r²SCAN+rVV10 gives an isolated slab with 6 metal-atom layers built from bulk P42/nmc Hf0.5Zr0.5O2 in the (101) orientation (indexed on a 3.6 × 3.6 × 5.2 Å cell, Hf and Zr in alternate planes, bare, doped with 1 La for Hf and 1 F for O per 45 Å² cell, dopants in the outermost cation layer) (remark: not checked against measurements; the doped film is only metastable) a La dopant solution energy vs. hexagonal La2O3 and HF taken in and monoclinic HfO2 and H2O expelled of -2.993 eV per La and a doping-induced change in the vacuum level difference (dopant-side surface minus opposite surface) of -0.46 eV.